Compound, Symmetry, Case, measured, Functional, Result
ZnCa2, I4/mmm, -, -, vdW-DF3-opt2, energy of formation -0.21 eV/atom
NbSe2Cl2, P-1, -, -, "AMSET without the carriers' screening of phonons (r²SCAN's bands fitted to HSE06's, with spin-orbit coupling)", share of polar phonons in the pure crystal's scattering of holes at 600 K 91 %; ratio of the best axis's peak power factor with holes at 600 K by AMSET to the worst axis's at that doping 9.9; peak power factor with holes at 600 K by AMSET along the best axis 6.2 μW/(cm K²); conductivity with 10¹⁹ holes per cm³ at 600 K by AMSET 3 S/cm; mobility with 10¹⁹ holes per cm³ at 600 K by AMSET 2 cm²/(V s)
Ga2MgSiN4, Pmn2_1, -, -, hybrid DFT (HSE06), computed least direct gap 4.58 eV
AlIn2N3, P6_3mc, -, -, "r²SCAN, for one domain at 0 K", size of the longitudinal piezoelectric coefficient d along c 5.0 pC/N
Ta12Na3O31, Pm, -, -, "r²SCAN, harmonic", "lowest optical phonon at Γ (negative if imaginary) by r2SCAN -41 cm⁻¹; highest phonon at Γ without the LO shift by r2SCAN 947 cm⁻¹; lowest phonon among the waves that double the cell (negative if imaginary) by r2SCAN -176 cm⁻¹; most imaginary phonon (negative, or 0 if there is none) by r2SCAN -176 cm⁻¹; top of the phonon spectrum by r2SCAN 1000 cm⁻¹"
Rh4GeAs3, Pm, -, -, DFT (r2SCAN), shear modulus 74 GPa; Young's modulus 194 GPa
InScCa, P6_3/mmc, -, -, DFT (r2SCAN), density 4.16 g/cm³; energy above competing phases 55 meV/atom; cohesive energy 3.25 eV/atom; states at Fermi level 0.16 per eV per atom
Zr6Co16Ge7, Fm-3m, -, -, DFT (r2SCAN), bulk modulus 175 GPa
Y4Ge3, I-43d, (100) slab, -, DFT (r2SCAN), surface energy 1.27 J/m2
ThW2O8, C2/c, temperature: 300, -, DFT (PBEsol), lattice thermal conductivity along c at 300 K by the Boltzmann equation in PBEsol 0.88 W/(m K)
cubic double perovskite barium magnesium tungstate, -, -, -, r²SCAN+rVV10, density 7.28 g/cm³; energy above competing phases -63 meV/atom; cohesive energy 6.26 eV/atom
samarium sesquisulfide, Pnma, -, Sm2S3 (phase not stated): formation enthalpy = -1058 kJ/mol (298.15 K), HSE06+D3, energy of formation -2.46 eV/atom